Calculated properties

HSE06 gives interstitial O near the interface of amorphous HfO2 on amorphous InGaZn4O7 (2.4 Å into the amorphous HfO2 from interface 1, bonded to 3 Hf + 1 O at charge +2, bonded to 4 Hf at charge -2) (remark: one site in one model; the defect moves or rebonds away from this site; this method missed its lab check) a +2/0 trap level above the valence band edge of amorphous InGaZn4O7 of 1.18 eV, a depth of the (+2/0) defect level below the conduction band edge of amorphous InGaZn4O7 of 1.30 eV, a +2/0 trap level above the valence band edge of amorphous HfO2 of 0.99 eV and a depth of the (+2/0) defect level below the conduction band edge of amorphous HfO2 of 4.56 eV.
HSE06 gives carbon substituting for oxygen near the interface of amorphous Al2O3 on amorphous InGaZn4O7 (at a depth of 1.9 Å in amorphous InGaZn4O7 from interface 1) (remark: one site in one model; the glass itself may hold the carrier; includes a wider rearrangement of the stack; an unsure charge correction; this method missed its lab check) a +6/-2 trap level above the valence band edge of amorphous InGaZn4O7 of 2.45 eV.